Calculated properties

Crystal, Case, Method, Remark, r(Si_attacked–S_molecule) [Å]
Si₃₀C₁₀O₅₅H₃₀ model of organosilicate glass (SiCOH) with a methyl-to-silicon ratio of 1:3, "reaction Si-CH3 + H2S → Si-SH + CH4 of one molecule with one Si-CH3 bond, at one 1.84 Å bond picked for a low product, with the attacked Si bonded to 3 O and 1 C, and the leaving C to 3 H and 1 Si at angles of 110°, 111° and 112° to the bond, in the product", r²SCAN+rVV10, the glass is a bond-switching model, 2.11